compound & space group & case & method & result \\
\hline
Ruddlesden–Popper Sr$_3$Ti$_2$O$_7$ & I4/mmm & gap: HSE06 & the Bethe-Salpeter equation (on r2SCAN's bands) & S$_1$ exciton binding energy (BSE) 0.330 eV; splitting between the lowest singlet and the lowest bright exciton 2 meV; offset above S$_1$ of the lowest singlet exciton that is not optically dark 2 meV; total oscillator strength of the lowest bright exciton 0.34 per nm³; oscillator strength f of the lowest-energy bright exciton, maximized over light polarization 0.5 per nm³; exciton singlet–triplet splitting 11.1 meV \\
alpha-Y$_2$Si$_2$O$_7$ & P-1 & gap: HSE06 & the Bethe-Salpeter equation (on r2SCAN's bands) & S$_1$ exciton binding energy (BSE) 1.062 eV; splitting between the lowest singlet and the lowest bright exciton 393 meV; offset above S$_1$ of the lowest singlet exciton that is not optically dark 0.000 meV; total oscillator strength of the lowest bright exciton 0.33 per nm³; oscillator strength f of the lowest-energy bright exciton, maximized over light polarization 1.0 per nm³; exciton singlet–triplet splitting 42.7 meV \\
Ba$_3$SiS$_5$ & Pnma & - & the Bethe-Salpeter equation (on r2SCAN's bands) & S$_1$ exciton binding energy (BSE) 0.396 eV; splitting between the lowest singlet and the lowest bright exciton 219 meV; offset above S$_1$ of the lowest singlet exciton that is not optically dark 0.000 meV; exciton singlet–triplet splitting 66.6 meV \\
In$_2$(CN$_2$)$_3$ & R-3c & gap: G0W0 & the Bethe-Salpeter equation (on r2SCAN's bands) & S$_1$ exciton binding energy (BSE) 0.587 eV; splitting between the lowest singlet and the lowest bright exciton 0.000 meV; offset above S$_1$ of the lowest singlet exciton that is not optically dark 0.000 meV; total oscillator strength of the lowest bright exciton 0.17 per nm³; oscillator strength f of the lowest-energy bright exciton, maximized over light polarization 0.2 per nm³; exciton singlet–triplet splitting 196.6 meV \\
Al$_4$CO$_4$ & Cmc2$_1$ & gap: HSE06 & the Bethe-Salpeter equation (on r2SCAN's bands) & S$_1$ exciton binding energy (BSE) 0.603 eV; splitting between the lowest singlet and the lowest bright exciton 0.000 meV; offset above S$_1$ of the lowest singlet exciton that is not optically dark 0.000 meV; total oscillator strength of the lowest bright exciton 0.43 per nm³; oscillator strength f of the lowest-energy bright exciton, maximized over light polarization 1.3 per nm³ \\
CaTi$_2$SnO$_6$ & Amm2 & - & the Bethe-Salpeter equation (on r2SCAN's bands) & S$_1$ exciton binding energy (BSE) 0.385 eV; splitting between the lowest singlet and the lowest bright exciton 216 meV; offset above S$_1$ of the lowest singlet exciton that is not optically dark 216 meV; total oscillator strength of the lowest bright exciton 0.16 per nm³; oscillator strength f of the lowest-energy bright exciton, maximized over light polarization 0.5 per nm³; exciton singlet–triplet splitting 3.9 meV \\
Ca$_8$Nb$_7$VO$_{24}$(O$_2$)$_4$ & P1 & - & the Bethe-Salpeter equation (on r2SCAN's bands) & S$_1$ exciton binding energy (BSE) 1.626 eV; total oscillator strength of the lowest bright exciton 0.16 per nm³; oscillator strength f of the lowest-energy bright exciton, maximized over light polarization 0.5 per nm³; exciton singlet–triplet splitting 612.9 meV \\
Sr6ZrO8 & Fm-3m & gap: HSE06 & the Bethe-Salpeter equation (on r2SCAN's bands) & S$_1$ exciton binding energy (BSE) 0.781 eV; splitting between the lowest singlet and the lowest bright exciton 40 meV; offset above S$_1$ of the lowest singlet exciton that is not optically dark 40 meV; total oscillator strength of the lowest bright exciton 2.10 per nm³; oscillator strength f of the lowest-energy bright exciton, maximized over light polarization 2.1 per nm³; exciton singlet–triplet splitting 97.8 meV \\
Ba$_3$Te$_2$O$_9$ & P6$_3$/mmc & gap: HSE06 & the Bethe-Salpeter equation (on r2SCAN's bands) & S$_1$ exciton binding energy (BSE) 0.828 eV; splitting between the lowest singlet and the lowest bright exciton 569 meV; offset above S$_1$ of the lowest singlet exciton that is not optically dark 205 meV; total oscillator strength of the lowest bright exciton 1.23 per nm³; oscillator strength f of the lowest-energy bright exciton, maximized over light polarization 3.7 per nm³; exciton singlet–triplet splitting 231.3 meV \\
P-AuBr & - & gap: HSE06 & the Bethe-Salpeter equation (on r2SCAN's bands) & S$_1$ exciton binding energy (BSE) 0.168 eV; offset above S$_1$ of the lowest singlet exciton that is not optically dark 92 meV; exciton singlet–triplet splitting 113.1 meV \\
K2SnO3 & Pnma & - & the Bethe-Salpeter equation (on r2SCAN's bands) & S$_1$ exciton binding energy (BSE) 0.852 eV; splitting between the lowest singlet and the lowest bright exciton 0.000 meV; offset above S$_1$ of the lowest singlet exciton that is not optically dark 0.000 meV; total oscillator strength of the lowest bright exciton 0.45 per nm³; oscillator strength f of the lowest-energy bright exciton, maximized over light polarization 1.4 per nm³; exciton singlet–triplet splitting 210.2 meV \\
Sb$_8$O(NO$_3$)(PO$_4$)$_7$ & Cm & - & the Bethe-Salpeter equation (on r2SCAN's bands) & S$_1$ exciton binding energy (BSE) 1.609 eV; exciton singlet–triplet splitting 398.9 meV \\
natisite-type Na$_2$TiGeO$_5$ & - & gap: HSE06 & the Bethe-Salpeter equation (on r2SCAN's bands) & S$_1$ exciton binding energy (BSE) 1.781 eV; splitting between the lowest singlet and the lowest bright exciton 509 meV; offset above S$_1$ of the lowest singlet exciton that is not optically dark 207 meV; total oscillator strength of the lowest bright exciton 2.67 per nm³; oscillator strength f of the lowest-energy bright exciton, maximized over light polarization 4.0 per nm³; exciton singlet–triplet splitting 332.9 meV \\
C$_6$O$_2$F$_4$ & P2$_1$/c & gap: G0W0 & the Bethe-Salpeter equation (on r2SCAN's bands) & S$_1$ exciton binding energy (BSE) 1.877 eV; splitting between the lowest singlet and the lowest bright exciton 997 meV; offset above S$_1$ of the lowest singlet exciton that is not optically dark 45 meV; total oscillator strength of the lowest bright exciton 0.23 per nm³; oscillator strength f of the lowest-energy bright exciton, maximized over light polarization 0.7 per nm³; exciton singlet–triplet splitting 757.3 meV \\
beta-SbBr$_3$ & - & gap: HSE06 & the Bethe-Salpeter equation (on r2SCAN's bands) & S$_1$ exciton binding energy (BSE) 0.711 eV; splitting between the lowest singlet and the lowest bright exciton 0.000 meV; offset above S$_1$ of the lowest singlet exciton that is not optically dark 0.000 meV; total oscillator strength of the lowest bright exciton 0.19 per nm³; oscillator strength f of the lowest-energy bright exciton, maximized over light polarization 0.6 per nm³; exciton singlet–triplet splitting 536.6 meV \\
Na$_3$OBr & Pm-3m & gap: HSE06 & the Bethe-Salpeter equation (on r2SCAN's bands) & S$_1$ exciton binding energy (BSE) 0.574 eV; splitting between the lowest singlet and the lowest bright exciton 0.000 meV; offset above S$_1$ of the lowest singlet exciton that is not optically dark 0.000 meV; total oscillator strength of the lowest bright exciton 1.97 per nm³; oscillator strength f of the lowest-energy bright exciton, maximized over light polarization 2.0 per nm³ \\
SrAl2S4 & Cccm & gap: HSE06 & the Bethe-Salpeter equation (on r2SCAN's bands) & S$_1$ exciton binding energy (BSE) 0.389 eV; splitting between the lowest singlet and the lowest bright exciton 200 meV; offset above S$_1$ of the lowest singlet exciton that is not optically dark 141 meV \\
polar orthorhombic ZrO$_2$ & - & - & the Bethe-Salpeter equation (on r2SCAN's bands) & S$_1$ exciton binding energy (BSE) 0.602 eV; splitting between the lowest singlet and the lowest bright exciton 44 meV; offset above S$_1$ of the lowest singlet exciton that is not optically dark 15 meV; total oscillator strength of the lowest bright exciton 0.61 per nm³; oscillator strength f of the lowest-energy bright exciton, maximized over light polarization 1.8 per nm³; exciton singlet–triplet splitting 53.0 meV \\
monoclinic InTaO$_4$ & - & gap: HSE06 & the Bethe-Salpeter equation (on r2SCAN's bands) & S$_1$ exciton binding energy (BSE) 0.732 eV; splitting between the lowest singlet and the lowest bright exciton 99 meV; offset above S$_1$ of the lowest singlet exciton that is not optically dark 99 meV; total oscillator strength of the lowest bright exciton 0.20 per nm³; oscillator strength f of the lowest-energy bright exciton, maximized over light polarization 0.6 per nm³; exciton singlet–triplet splitting 125.5 meV \\
Li5SbO5 & C2/m & gap: HSE06 & the Bethe-Salpeter equation (on r2SCAN's bands) & S$_1$ exciton binding energy (BSE) 0.935 eV; splitting between the lowest singlet and the lowest bright exciton 434 meV; offset above S$_1$ of the lowest singlet exciton that is not optically dark 434 meV; total oscillator strength of the lowest bright exciton 1.21 per nm³; oscillator strength f of the lowest-energy bright exciton, maximized over light polarization 3.6 per nm³; exciton singlet–triplet splitting 240.1 meV \\
La(HCO$_2$)$_3$ & R3m & gap: G0W0 & the Bethe-Salpeter equation (on r2SCAN's bands) & S$_1$ exciton binding energy (BSE) 2.415 eV; splitting between the lowest singlet and the lowest bright exciton 1316 meV; offset above S$_1$ of the lowest singlet exciton that is not optically dark 69 meV; exciton singlet–triplet splitting 444.8 meV \\
BaZnO$_2$ & P3$_1$21 & - & the Bethe-Salpeter equation (on r2SCAN's bands) & S$_1$ exciton binding energy (BSE) 0.333 eV; splitting between the lowest singlet and the lowest bright exciton 0.000 meV; offset above S$_1$ of the lowest singlet exciton that is not optically dark 0.000 meV; total oscillator strength of the lowest bright exciton 0.97 per nm³; oscillator strength f of the lowest-energy bright exciton, maximized over light polarization 1.5 per nm³ \\
Pb$_3$(PO$_4$)$_2$ & C2/c & - & the Bethe-Salpeter equation (on r2SCAN's bands) & S$_1$ exciton binding energy (BSE) 0.726 eV; splitting between the lowest singlet and the lowest bright exciton 0.000 meV; offset above S$_1$ of the lowest singlet exciton that is not optically dark 0.000 meV; exciton singlet–triplet splitting 313.4 meV \\
Sr$_5$Nb$_4$O$_{15}$ & P-3c1 & - & the Bethe-Salpeter equation (on r2SCAN's bands) & S$_1$ exciton binding energy (BSE) 0.826 eV; splitting between the lowest singlet and the lowest bright exciton 114 meV; offset above S$_1$ of the lowest singlet exciton that is not optically dark 114 meV; total oscillator strength of the lowest bright exciton 0.24 per nm³; oscillator strength f of the lowest-energy bright exciton, maximized over light polarization 0.4 per nm³; exciton singlet–triplet splitting 151.9 meV \\